W₈B₂C₇ in R3̄m, No. 166 by DFT-r2SCAN -> calculated band gap 0.00 eV
RbScCr₂O₈ in P3̄m1, No. 164 by DFT-r2SCAN -> density 2.93 g/cm³, energy above competing phases -69 meV/atom, cohesive energy 5.25 eV/atom
NaCaP in Pnma, No. 62 by r2SCAN+rVV10 -> formation energy -0.98 eV per atom
RbSb₂O₃Br in Fmm2, No. 42 by DFT-r2SCAN -> formation energy -1.56 eV per atom